Computed values

- InSeS (P21/c): HSE06 density-of-states mass of the holes in HSE06 2.40 mₑ, complexity factor of the holes in HSE06 3.3, hole mass in HSE06, in the lightest direction 0.44 mₑ, hole mass in HSE06, in the heaviest direction 4.52 mₑ, least vertical distance from the holes' band to the next, near its edge, in HSE06 0.06 eV, assured complexity factor of the holes in HSE06 3.3
- Cd3 F7 Sb3 Sr5 (P3, #143): HSE06 with spin-orbit coupling where it matters, at 300 K density-of-states mass of the holes in HSE06 0.63 mₑ
- ordered InBr0.5Cl0.5 (Pmc2_1, #26): HSE06 density-of-states mass of the holes in HSE06 0.80 mₑ, complexity factor of the holes in HSE06 1.7, hole mass in HSE06, in the lightest direction 0.37 mₑ, hole mass in HSE06, in the heaviest direction 3.34 mₑ, least vertical distance from the holes' band to the next, near its edge, in HSE06 0.35 eV, assured complexity factor of the holes in HSE06 1.7
- Cd8 F11 Te5 Tl5 (P-4m2, #115), carriers: holes: HSE06 with spin-orbit coupling where it matters, at 300 K density-of-states mass of the holes in HSE06 2.47 mₑ